Calculated properties

reaction Hf(NH2)CpCl2* → Hf(HCl)Cp(NH)Cl* on Hf/N-terminated HfN(100) / optB88-vdW//rev-vdW-DF2 (remark: the same calculation in rev-vdW-DF2 missed its lab check; probably too high; no saddle, and the path may rise further; the top lies below the separated reactants or products) / peak energy of the proposed reaction pathway with respect to the adsorbed reactant: 2.70 eV
the gas-phase silylation WO2Cl2 + Si2Cl6 → WO2(SiCl3)Cl + SiCl4 / ωB97M-V//ωB97X-D3(BJ) / Eckart tunneling correction factor for the highest transition state at 100 °C: 1 / Eckart tunneling correction factor for the highest transition state at 200 °C: 1 / Eckart tunneling correction factor for the highest transition state at 300 °C: 1 / Eckart tunneling correction factor for the highest transition state at 400 °C: 1
gaseous SeH(OtBu), name: (tert-butoxo)hydridoselenium / G0W0@ωB97X-D3(BJ)//ωB97X-D3(BJ) / binding energy of the occupied level numbered 1 from the HOMO, degenerate sets counted once: 8.9 eV / binding energy of the occupied level numbered 2 from the HOMO, degenerate sets counted once: 10.3 eV / binding energy of the occupied level numbered 3 from the HOMO, degenerate sets counted once: 11.5 eV / binding energy of the occupied level numbered 4 from the HOMO, degenerate sets counted once: 12.5 eV / binding energy of the occupied level numbered 5 from the HOMO, degenerate sets counted once: 12.9 eV / binding energy of the occupied level numbered 6 from the HOMO, degenerate sets counted once: 13.2 eV
4H-SiC (P63mc), P on C's site next to a vacancy of C, on the hexagonal site of C and the quasi-cubic site of C, net spin 0 μB at charge +1 and 1 μB at charge 0 / HSE06 (remark: one charge is never the lowest (negative U); such barriers missed their lab check, and real ones can be far lower) / Marcus barrier height for electron trapping at the defect with charge +1: 0.03 eV / Marcus activation energy for hole capture by the defect in charge state 0: 1.25 eV
bixbyite In₂O₃, point defect Tc_In, on In bonded to 6 O at 2.19 Å on average, magnetization 2 μB per cell at charge +2 and 3 μB per cell at charge +1, not the lowest-energy form at charge +1 / DD-r2SCAN / charge-state transition level (+/2+) referenced to the VBM: 1.88 eV / charge-state transition level (+/2+) under the CBM: 1.63 eV
BH₃(ads) on Rh(211) at a preadsorbed hfac coverage of 1.7 nm⁻², 1.78 nm² cell, hfac: hexafluoroacetylacetonate / r2SCAN+rVV10//rev-vdW-DF2 (remark: the same calculation in rev-vdW-DF2 missed its lab check on clean surfaces; the layer has a lower arrangement that the search missed; the search may have missed a lower arrangement of the layer; the slab's lower magnetic state isn't used) / E_ads (negative if bound): -2.98 eV
slab model of the antipolar orthorhombic Pbca HfO₂ (001) surface (free-standing, 6 cation layers), hkl with respect to a = 10.0 Å, b = 5.2 Å, c = 5.0 Å, bare surfaces, 1 Al on Hf sites and 1 interstitial H per 52 Å² supercell, dopants in the first cation layer / r2SCAN+rVV10 (remark: not checked against measurements) / mean Δ bond vector, doped vs undoped, in cation layer 1 from the dopant-side face: 0.21 Å / mean Δ bond vector, doped vs undoped, in cation layer 2 from the dopant-side face: 0.11 Å / mean Δ bond vector, doped vs undoped, in cation layer 3 from the dopant-side face: 0.04 Å / mean Δ bond vector, doped vs undoped, in cation layer 4 from the dopant-side face: 0.02 Å / mean Δ bond vector, doped vs undoped, in cation layer 5 from the dopant-side face: 0.01 Å / mean Δ bond vector, doped vs undoped, in cation layer 6 from the dopant-side face: 0.00 Å
zinc-blende BN, point defect Cr_B, total magnetization (μB): 3 for q = 0, 4 for q = -1 / DD-r2SCAN (remark: such values missed their lab check) / full width at half maximum of the emission band at 0 K for hole capture at charge -1: 0.54 eV
amorphous In-Ga oxide (In:Ga = 2:1), O atom (bonded to 3 Ga; 3.86 Å from the defect) at interstitial H (charge +1; as a hydroxyl; nearest metals In at 2.5 Å, Ga at 2.6 Å, In at 2.6 Å, Ga at 2.8 Å and In at 2.8 Å) / LAK on r2SCAN geometries (remark: such values missed their lab check; a learned potential made the glass; the sign means little, as η is near 1) / ¹⁷O C_Q: -2.26 MHz
HfZrO₄ (Pc), Ti_Hf–La_Zr, ordered phase of the alloy, minimum-energy defect configuration at each q / HSE06 (remark: the pair may not be bound; the supercell may bias an open shell's anisotropy; not checked against measurements) / lowest of the three principal elastic dipole components, charge -3, Fermi level pinned to the VBM (positive = lattice dilation): 13.8 eV / intermediate principal component of the defect elastic dipole in charge state -3, Fermi energy at the valence-band maximum, positive for a defect that expands the host: 25.1 eV / elastic dipole tensor, max. principal value (q = -3, EF at VBM, > 0 for expansion): 32.3 eV
a free-standing (010) film of 6 cation layers cut from polar orthorhombic (Pca21) ZrO2, polar axis c, with 3 H2O taken up on each face per 27 Å² cell / r2SCAN on r2SCAN+rVV10 geometries (remark: the same calculation in r2SCAN+rVV10 missed its lab check; the bare film is only metastable) / adsorption energy per H₂O relative to the bare film (negative if favorable): -1.323 eV
amorphous Ga-Zn-O with Ga:Zn = 1:2, Ga atom (bonded to 4 O; 3.62 Å from the defect) at interstitial H (charge -1; as a hydroxyl; nearest metals Zn at 2.4 Å, Zn at 2.5 Å, Ga at 2.6 Å, Zn at 2.7 Å and Ga at 3.2 Å) / HSE06 on r2SCAN geometries (remark: such values missed their lab check; a learned potential made the glass; the structure isn't a minimum in HSE06; metals trap two of the electrons, and in HSE06 such forms are almost never as stable as charge +1; includes a lasting rearrangement of the glass) / ⁷¹Ga C_Q: -6.3 MHz
SiH₃Cl* ⟶ SiH₃* + Cl* on a 5.1 nm⁻² F-precovered, Si-terminated IrSi(011) surface (b < a < c), supercell area of 1.57 nm² / rev-vdW-DF2 (remark: this method missed its lab check on clean surfaces' barriers; it may split as it lands) / transition-state energy relative to the adsorbed reactant: 1.66 eV
Pd2Al3 (P-3m1), free-standing 1.2 nm diameter [2-1-10] nanowire, 30 atoms per repeat, as Al18Pd12, 300 K, current along the wire / RPBE on rescaled r2SCAN geometries (remark: not checked against measurements) / ballistic conductance at E − EF = -0.2 eV: 7.84 G₀ / ballistic conductance at E − EF = -0.1 eV: 6.92 G₀ / ballistic conductance at E − EF = +0.1 eV: 8.05 G₀ / ballistic conductance at E − EF = +0.2 eV: 7.55 G₀
adsorbed Ta(CH₃)₃Cl₂ on the Si-terminated (10-12) surface of TaSi₂ at a preadsorbed Si coverage of 11.8 atoms nm⁻², supercell area of 1.53 nm² / rev-vdW-DF2 / shortest Ta–Si bond length between adsorbate and surface: 2.97 Å / longest Ta–C bond in the adsorbed species: 2.18 Å / longest Ta–Cl bond in the adsorbed species: 2.34 Å
Fe_3/CH₃–Si(111) (one CH₃ on each top-layer Si atom), no reaction with the surface / r2SCAN+rVV10 (remark: this method missed its lab check; an atom lies within the surface; may include a change of the surface itself; the lowest form lies wholly beneath the top layer; the two forms lie at unlike depths, so it's no preference of shape; its magnetic state differs between methods; the flat form isn't level) / flat-lying to heaped or upright conversion energy: 2.21 eV